Computed values

MgBe2Al2N4 (P-3m1, trigonal) by PBEsol => formation energy -1.2 eV atom⁻¹